Calculated properties

At the r²SCAN+rVV10 level, Zn12As2S15 (Cm) shows a net magnetic moment of 0.00 μB/atom.

At the r²SCAN level, ReGaSi (P4/nmm) shows a net magnetic moment of 0.00 μB/atom.

At the r²SCAN level, TiFeCo2 (Fm-3m) shows a net magnetic moment of 1.43 μB/atom.

At the PBE level, LiBeB3N4 (R3m) shows a net magnetic moment of 0.00 μB/atom.

At the r²SCAN level, BaFeCoAs2 (I-4m2) shows a net magnetic moment of 0.00 μB/atom.

At the r²SCAN level, NaAg3O2 (Ibam) shows a net magnetic moment of 0.00 μB/atom.

According to r²SCAN+rVV10, BaCd2I6 (P2/c) has a net magnetic moment of 0.00 μB/atom.

At the r²SCAN+rVV10 level, Tl5Se2Cl (P4/ncc) shows a net magnetic moment of 0.00 μB/atom.

At the r²SCAN level, InHfS2 (P63/mmc) (remark: the magnetic order is undecided) shows a net magnetic moment of 0.00 μB/atom.

At the r²SCAN level, Rb2LiYF6 (Fm-3m) shows a net magnetic moment of 0.00 μB/atom.

According to vdW-DF-cx, Nb3Te2 (I4/mmm) has a net magnetic moment of 0.00 μB/atom.

According to r²SCAN, K3Na3(NO2)Br5 (Cm) has a net magnetic moment of 0.00 μB/atom.

At the r²SCAN+D4 level, BiCl3 (P-31c) shows a net magnetic moment of 0.00 μB/atom.

At the r²SCAN+rVV10 level, ThPo (P-6m2) shows a net magnetic moment of 0.00 μB/atom.

At the r²SCAN level, LiZn3 (P63/mmc) shows a net magnetic moment of 0.00 μB/atom.

According to r²SCAN, Ca2NiCu3Si4 (P-4m2) has a net magnetic moment of 0.00 μB/atom.

At the r²SCAN level, Cs2PdH4 (I4/mmm) shows a net magnetic moment of 0.00 μB/atom.

According to r²SCAN, AgO (R-3) (remark: the magnetic order is undecided) has a net magnetic moment of 0.03 μB/atom.

At the r²SCAN level, Hf2ZrS6 (C2/m) shows a net magnetic moment of 0.00 μB/atom.

At the r²SCAN level, Sc(IO3)3 (P63) shows a net magnetic moment of 0.00 μB/atom.

According to r²SCAN+rVV10, BaZnSi (P63/mmc) has a net magnetic moment of 0.00 μB/atom.

At the rev-vdW-DF2 level, NaH2S(SeH) (Cc) shows a net magnetic moment of 0.00 μB/atom.

According to r²SCAN+rVV10, Ta3O7F (P2/m) has a net magnetic moment of 0.00 μB/atom.

At the r²SCAN level, Hf2AuSb3 (P-4m2) shows a net magnetic moment of 0.00 μB/atom.